LAK on r2SCAN geometries gives an H atom (of a hydroxyl; nearest O at 0.974 and 2.22 Å; its O has Ga at 1.87 Å (which has 4 O), Zn at 2.08 Å (4 O), Zn at 2.20 Å (4 O)) at interstitial H (charge +1; as a hydroxyl; nearest metals Zn at 2.5 Å, Ga at 2.5 Å, Zn at 2.6 Å, Zn at 2.9 Å and Zn at 3.1 Å) in amorphous Ga-Zn mixed oxide with a molar Ga-to-Zn ratio of 1:2 (remark: such values missed their lab check, which had only other elements; a learned potential made the glass) a nuclear quadrupole coupling constant C_Q of ²H of 0.274 MHz and a η (EFG) of 0.01.